SiGe₂N₄ [P2₁/m], neutral V_Si center, 28-atom cell by DFT-PBEsol → cell spin magnetic moment 4 μ_B
PbTlI₃ [Cmcm], neutral V_I center (site 2 of 2), 30-atom cell by LAK → cell spin magnetic moment 1 μ_B, highest spin moment of any atom 0.246 μ_B
Ge₃Si₃N₈ [Imm2], B_Si center (4-fold site), 1 in 6 by DFT-PBE (remark: doubtful) → cell spin magnetic moment 0.477 μ_B, highest spin moment of any atom 0.039 μ_B
InSc₂YN₄ [I-4m2], Pb_Sc center (site 2 of 2), 1 in 8 by RPBE (remark: doubtful: the moment doesn't fit the electron count, so bands are partly filled on this k-mesh) → cell spin magnetic moment 0.621 μ_B, highest spin moment of any atom 0.112 μ_B
Tl₂SiF₆ [Fm-3m], neutral V_Tl center, 36-atom cell by LDA+U → cell spin magnetic moment 0.967 μ_B, highest spin moment of any atom 0.424 μ_B
SrHBr [P4/nmm], neutral Brᵢ center, 24-atom cell by DFT (r2SCAN) (remark: doubtful: a label or description may not fit the structure that was computed) → cell spin magnetic moment 0.999 μ_B, highest spin moment of any atom 0.087 μ_B
SnZrSSe₃ [Cm], Nb_Zr center (site 2 of 2), 1 in 6 by DFT-PBE (remark: doubtful: the moment doesn't fit the electron count, so bands are partly filled on this k-mesh) → cell spin magnetic moment 0.660 μ_B, highest spin moment of any atom 0.223 μ_B
BP [R3m], O substituting for P, 1 in 25 by PBE0 → cell spin magnetic moment 1 μ_B, highest spin moment of any atom 0.062 μ_B
wurtzite InP [P6₃mc], neutral Pᵢ center, 36-atom cell by DFT-PBEsol (remark: doubtful: the moment doesn't fit the electron count, so bands are partly filled on this k-mesh) → cell spin magnetic moment 0.674 μ_B, highest spin moment of any atom 0.092 μ_B
Zr₃N₄ [I4₁/amd], C_N center, 1 in 16 by DFT-PBE (remark: doubtful) → cell spin magnetic moment 0.441 μ_B, highest spin moment of any atom 0.138 μ_B
H₄CoO₂Cl₂ [C2/m], Te_Cl center, 12.5% Te by DFT-PBEsol (remark: doubtful: the cell isn't fully relaxed) → cell spin magnetic moment 9 μ_B, highest spin moment of any atom 2.493 μ_B
BeCdHgSe3 [P3m1], Ga substituting for Be, 1 in 4 by DFT-PBEsol (remark: doubtful: the moment doesn't fit the electron count, so bands are partly filled on this k-mesh) → cell spin magnetic moment 0.667 μ_B, highest spin moment of any atom 0.131 μ_B
NiPS₃ [C2/m], neutral S_Ni center, 30-atom cell by vdW-DF → cell spin magnetic moment 2 μ_B, highest spin moment of any atom 1.146 μ_B
hexagonal graphite (C), B_C center (site 1 of 2), under +3% of biaxial strain in the (0001) plane, 1 in 48 by HSE03 (remark: doubtful: differences from other cells or methods may come from unequal k-meshes, smearings or other settings) → cell spin magnetic moment 0.000 μ_B, highest spin moment of any atom 0.027 μ_B
ε-FeSi [P213], Co substituting for Fe, 25% Co by DFT (r2SCAN) (remark: doubtful: the moment doesn't fit the electron count, so bands are partly filled on this k-mesh) → cell spin magnetic moment 3.153 μ_B, highest spin moment of any atom 1.129 μ_B
kochkarite (Bi₄PbTe₇), neutral V_Bi center (site 2 of 2), 36-atom cell by r2SCAN+D3(BJ) (remark: doubtful: the moment doesn't fit the electron count, so bands are partly filled on this k-mesh) → cell spin magnetic moment 2.533 μ_B, highest spin moment of any atom 0.258 μ_B